First-principles data

Crystal & System & Method & Remark & Result \\
\hline
bare W(110) surface & reaction [C2H5O]* + MoCl5 → Cl* + [C2H5O]MoCl4 at a full inhibitor layer of ethanol (bound by EtOH → C2H5O* + ½ H2; 6.7 per nm²), 1.48 nm² cell, gas at 10 Pa & transition-state theory on rev-vdW-DF2//r²SCAN+rVV10 & not checked against measurements; a lower path may exist; each molecule is taken to wait as the bound ion; from a constrained structure, not a true saddle; the adsorbed precursor is ionized, so this holds only at about one per cell; with estimated vibrations & Arrhenius activation energy for reaction from the adsorbed state (400 °C) 1.75 eV; common logarithm of the forward reaction rate coefficient (per second, from the adsorbed state) at 400 °C -1.7 \\
clean TiN(100) & reaction iPrOH → C3H7O* + H* (by C-H scission, on the surface's metal atoms; iPrOH = isopropanol), 1.16 nm² cell, gas at 10 Pa & transition-state theory on rev-vdW-DF2//r²SCAN+rVV10 & this method missed its lab check on sticking probabilities; its electronic state is in doubt; with estimated vibrations & Arrhenius activation energy for reaction from the adsorbed state (250 °C) 1.68 eV; common logarithm of the forward reaction rate coefficient (per second, from the adsorbed state) at 250 °C -3.4 \\
amorphous Si$_{3}$N$_{4}$ with surface densities of 4.3 NH$_{2}$ and 4.3 NH per nm² & reaction N-H* + Ru(tmm)(CO)3 → N-Ru(CO)3(tmm·H)* (Ru(tmm)(CO)3 = tricarbonyl(trimethylenemethane)ruthenium) at a full inhibitor layer of hexafluoroacetylacetone (enol) (bound by Hhfac + NH2* → C5HO2F6* + NH3; 1.7 per nm²), less one molecule per cell,, 1.16 nm² cell, gas at 10 Pa & transition-state theory on optB88-vdW//r²SCAN+rVV10 & not checked against measurements; its edge-sharing tetrahedra may be unusually reactive; one patch of a glass that a learned potential made; the slab has a lower form; with estimated vibrations & Arrhenius activation energy for reaction from the adsorbed state (250 °C) 1.01 eV; common logarithm of the forward reaction rate coefficient (per second, from the adsorbed state) at 250 °C 3.2; base-10 logarithm of the reverse rate coefficient in s⁻¹ at 250 °C 5.7; log10 of the gross forward rate per site in s⁻¹ at 250 °C, not corrected for the reverse reaction -2.2 \\
a-HfO$_{2}$ (6.7 OH/nm²) & reaction O-H* + Hf(OtBu)4 → O-Hf(OtBu)3* + tBuOH (Hf(OtBu)4 = tetrakis(tert-butoxo)hafnium) at a full inhibitor layer of butylphosphonic acid (bound by BuPO3H2 + OH* → PC4H10O3* + H2O; 3.3 per nm²), less one molecule per cell,, 1.19 nm² cell, gas at 10 Pa & transition-state theory on HSE06-D3(BJ)//r²SCAN+rVV10 & not checked against measurements; a surface atom is drawn up, over an unknown barrier; an unconfirmed saddle; crowded by its periodic images; one patch of a glass that a learned potential made; with estimated vibrations & Arrhenius activation energy for reaction from the adsorbed state (250 °C) 0.89 eV; common logarithm of the forward reaction rate coefficient (per second, from the adsorbed state) at 250 °C 3.7 \\
NH$_{2}$/H-terminated Si(100)-(2×1) (one of each per dimer, all NH$_{2}$ on the same side of the dimer row) & reaction N-H* + SiMe3(NMe2) → N-SiMe3* + HNMe2 (SiMe3(NMe2) = (dimethylamino)trimethylsilane), 1.18 nm² cell, gas at 10 Pa & transition-state theory on ωB97M-V//r²SCAN+rVV10 & r2SCAN+rVV10 missed its lab check on sticking probabilities & Arrhenius activation energy for reaction from the adsorbed state (250 °C) 1.34 eV; common logarithm of the forward reaction rate coefficient (per second, from the adsorbed state) at 250 °C -2.3; base-10 logarithm of the reverse rate coefficient in s⁻¹ at 250 °C -4.0; log10 of the probability of reaction per gas-surface collision at 250 °C -14.6 \\
bare Cu(111) surface & reaction HfCp(NMe2)3 → C11H22HfN3* + H* (by C-H scission; HfCp(NMe2)3 = (cyclopentadienyl)tris(dimethylamido)hafnium), 0.88 nm² cell, gas at 10 Pa & transition-state theory on rev-vdW-DF2//r²SCAN+rVV10 & this method missed its lab check on sticking probabilities; crowded by its periodic images & Arrhenius activation energy for reaction from the adsorbed state (250 °C) 0.33 eV; common logarithm of the forward reaction rate coefficient (per second, from the adsorbed state) at 250 °C 11.8 \\
a-Al$_{2}$O$_{3}$ (7.2 OH/nm²) & reaction [C4H9O3P]H* + Mo(NtBu)2(NMe2)2 → [C4H9O3P]Mo(NtBu)2(NMe2)* + HNMe2 (Mo(NtBu)2(NMe2)2 = bis(tert-butylimido)bis(dimethylamido)molybdenum) at a full inhibitor layer of butylphosphonic acid (bound by BuPO3H2 + OH* → PC4H10O3* + H2O; 5.4 per nm²), 1.11 nm² cell, gas at 10 Pa & transition-state theory on optB88-vdW//r²SCAN+rVV10 & not checked against measurements; crowded by its periodic images; one patch of a glass that a learned potential made; the reference layer relaxed to a lower form; the slab has a lower form; with estimated vibrations & Arrhenius activation energy for reaction from the adsorbed state (250 °C) 1.08 eV; common logarithm of the forward reaction rate coefficient (per second, from the adsorbed state) at 250 °C 2.1 \\
bare Ru(0001) surface & reaction Ru(EtCp)2 → C14H17Ru* + H* (by C-H scission; Ru(EtCp)2 = bis(ethylcyclopentadienyl)ruthenium) at a full inhibitor layer of butylamine (bound by BuNH2 → C4H10N* + ½ H2; 2.5 per nm²), 1.57 nm² cell, gas at 10 Pa & transition-state theory on optB88-vdW//r²SCAN+rVV10 & not checked against measurements; an unconfirmed saddle; with estimated vibrations & Arrhenius activation energy for reaction from the adsorbed state (250 °C) 0.98 eV; common logarithm of the forward reaction rate coefficient (per second, from the adsorbed state) at 250 °C 3.4; base-10 logarithm of the reverse rate coefficient in s⁻¹ at 250 °C 5.9; log10 of the probability of reaction per gas-surface collision at 250 °C -5.9 \\
a-SiO$_{2}$ (4.1 OH/nm²) & reaction Ru(tmm)(CO)3 → Ru(tmm)(CO)2* + CO (Ru(tmm)(CO)3 = tricarbonyl(trimethylenemethane)ruthenium) at a full inhibitor layer of trimethoxy(propyl)silane (bound by Si(nPr)(OMe)3 + H* → SiC5H13O2* + CH4O; 2.8 per nm²), less one molecule per cell,, 1.45 nm² cell, gas at 10 Pa & transition-state theory on ωB97M-V//r²SCAN+rVV10 & not checked against measurements; an unconfirmed saddle; one patch of a glass that a learned potential made; the slab has a lower form; with estimated vibrations & Arrhenius activation energy for reaction from the adsorbed state (250 °C) 1.62 eV; common logarithm of the forward reaction rate coefficient (per second, from the adsorbed state) at 250 °C -3.7; base-10 logarithm of the reverse rate coefficient in s⁻¹ at 250 °C 8.6; log10 of the probability of reaction per gas-surface collision at 250 °C -13.9 \\
bare Mo(110) & reaction Mo-[C3H7Si]* + MoCl5 → Mo-MoCl4* + [C3H7Si]Cl at a full inhibitor layer of trichloro(propyl)silane (bound by Si(nPr)Cl3 → SiC3H7* + 3 Cl*; 2.0 per nm²), 1.54 nm² cell, gas at 10 Pa & transition-state theory on r²SCAN+rVV10 & not checked against measurements; a higher saddle may lie on the way; from a constrained structure, not a true saddle; with estimated vibrations & Arrhenius activation energy for reaction from the adsorbed state (400 °C) 1.51 eV; log10 of the frequency factor for reaction of the adsorbed molecule in s⁻¹ at 400 °C 13.2; common logarithm of the forward reaction rate coefficient (per second, from the adsorbed state) at 400 °C 1.9; log10 of the gross forward rate per site in s⁻¹ at 400 °C, not corrected for the reverse reaction 1.9 \\
a-Ta$_{2}$O$_{5}$ (4.7 OH/nm²) & reaction O-H* + RuCpEt(CO)2 → O-Ru(C5H5)(CO)2* + C2H6 (RuCpEt(CO)2 = dicarbonyl(cyclopentadienyl)(ethyl)ruthenium), 1.27 nm² cell, gas at 10 Pa & transition-state theory on r²SCAN+rVV10 & this method missed its lab check on sticking probabilities; one patch of a glass that a learned potential made; the slab has a lower form & Arrhenius activation energy for reaction from the adsorbed state (250 °C) 1.02 eV; log10 of the frequency factor for reaction of the adsorbed molecule in s⁻¹ at 250 °C 12.5; common logarithm of the forward reaction rate coefficient (per second, from the adsorbed state) at 250 °C 2.7; base-10 logarithm of the reverse rate coefficient in s⁻¹ at 250 °C -2.6; log10 of the probability of reaction per gas-surface collision at 250 °C -5.6 \\
Cu2O(100) with 5.6 bridging OH per nm² (a model of copper's native oxide) & reaction O-H* + MoCl5 → O-MoCl4* + HCl at a full inhibitor layer of butylphosphonic acid (bound by BuPO3H2 + OH* → PC4H10O3* + H2O; 5.6 per nm²), less one molecule per cell,, 1.43 nm² cell, gas at 10 Pa & transition-state theory on HSE06-D3(BJ)//r²SCAN+rVV10 & not checked against measurements; a higher saddle may lie on the way; a surface atom is drawn up, over an unknown barrier; an unconfirmed saddle; its electronic state is in doubt; the adsorbed precursor is ionized, so this holds only at about one per cell; the reference layer relaxed to a lower form; with estimated vibrations & Arrhenius activation energy for reaction from the adsorbed state (400 °C) 0.69 eV; common logarithm of the forward reaction rate coefficient (per second, from the adsorbed state) at 400 °C 6.2 \\